The (110) surface of Mn2GaAl (Pmmm) (13.0 Å film) was studied in r2SCAN meta-GGA, where its work function φ equals 4.67 eV. A two-dimensional structure of TiSnS$_4$ (P2/m, no. 10) (1-layer) was studied in PBE+D3(BJ), where its electron affinity χ equals 6.31 eV. A neutral S vacancy (next to 3 Cr) in WCrS4 (P-6m2) (24-atom cell, from the pure elements) was studied in MACE-MPA-0 (machine-learned potential) (remark: doubtful: it includes the strain energy of another functional's geometry), where its formation enthalpy equals 0.89 eV. The (11-20) surface of Ti$_4$C$_3$N (R-3m, no. 166) (film 6.1 angstroms in thickness) was studied in GGA-PBE, where its density of states within about 0.2 eV of the Fermi energy equals 0.468 states/eV per atom.